First-principles data

[r2SCAN meta-GGA] Ti4PN2S [#187]: field gradient Vzz (P) = -2.83 ×10²¹ V/m², field gradient's asymmetry (P) = 0.00, field gradient Vzz (N) = -0.03 ×10²¹ V/m², field gradient Vzz (S) = 3.00 ×10²¹ V/m², field gradient's asymmetry (S) = 0.00, quadrupole coupling size (S) = 5.03 MHz
[r2SCAN meta-GGA] ErNiC2 [#38]: absorption of a small sphere in water (400 to 700 nm) = 16 μm²/μm³, absorption of a small sphere in water (700 to 1350 nm) = 7.4 μm²/μm³
[r²SCAN+U] In2VF4 [Pbam]: states at the Fermi level per eV per atom of its element (In 5s) = 0.013, states at the Fermi level per eV per atom of its element (In 5p) = 0.030, states at the Fermi level per eV per atom of its element (V 3d) = 0.041, states at the Fermi level per eV per atom of its element (F 2p) = 0.004
[r2SCAN meta-GGA] Co3SnB [#221], tin-119 Mössbauer spectra: isomer shift against CaSnO3 or SnO2 (Sn) = 1.26 mm/s, quadrupole splitting (Sn) = 0.00 mm/s
[r2SCAN meta-GGA] Cs3NaHg2F9 [#164]: Curie temperature = 116 K, mean field temperature = 299 K, Curie Weiss temperature = 270 K, magnon bandwidth = 1260 meV
[r2SCAN meta-GGA] Sr2PtCu2 [#71]: plasma frequency = 4.19 eV, rms Fermi velocity = 5.62 ×10⁵ m/s, resistivity times mean free path = 16.8 ×10⁻¹⁶ Ω m², lowest plasma frequency = 2.98 eV, highest plasma frequency = 5.01 eV, resistivity times mean free path along best axis = 12.3 ×10⁻¹⁶ Ω m²
[HSE06 hybrid DFT] ErAl3C3 [P63/mmc] (remark: 4f levels left out): theoretical least direct gap = 1.81 eV
[r²SCAN+rVV10] K4Pa3ZrTe8 [R-3m]: electrons per atom (filled shells, K 3p) = 6.0, band centre from the Fermi level (filled shells, K 3p) = -15.30 eV, electrons per atom (filled shells, Pa 6d) = 2.6, electrons per atom (filled shells, Pa 5f) = 1.9, band centre from the Fermi level (filled shells, Pa 5f) = -0.73 eV, electrons per atom (filled shells, Zr 4d) = 3.0
[r²SCAN+rVV10] C13H18O6 [#5]: electron density of states mass = 11 m_e, effective density of conduction states at 300 K = 9.4e+20 per cm³, distance to the next conduction band = 0.13 eV, hole mass = 5.9 m_e, hole density of states mass = 7.1 m_e, effective density of valence states at 300 K = 4.7e+20 per cm³
[r2SCAN meta-GGA] La2IrPd [#11]: shear modulus = 22.0 GPa, Young's modulus = 60.5 GPa, Poisson ratio = 0.37, density = 9.67 g/cm³, hydrostatic bulk modulus = 77.9 GPa, universal anisotropy index = 0.79
[r2SCAN meta-GGA] PbBPO5 [P3121]: mean Bader basin volume (Pb) = 20.2 Å³, mean Bader basin volume (B) = 1.2 Å³, mean Bader basin volume (P) = 2.8 Å³, mean Bader basin volume (O) = 14.2 Å³
[HSE06 hybrid DFT] Cd2AsCl2 [#14]: theoretical band gap = 1.9 eV
[r²SCAN+U] RbNpWO6 [#74]: largest spin moment within a sphere = 1.81 μB, best other order less best altermagnet = -2.1 meV per magnetic atom
[r2SCAN meta-GGA] TbNiIn2 [#63]: interband ε2 (0.5 eV) = 44, interband ε2 (0.75 eV) = 27, interband ε2 (1 eV) = 31, interband ε2 (1.25 eV) = 26, interband ε2 (1.5 eV) = 30, interband ε2 (2 eV) = 19
[r2SCAN meta-GGA] Sc5Pd2As [#140]: resistivity times mean free path along worst axis = 30.1 ×10⁻¹⁶ Ω m²
[r²SCAN+rVV10] Tl3Bi2ScS6 [#12]: volume = 25 Å³/atom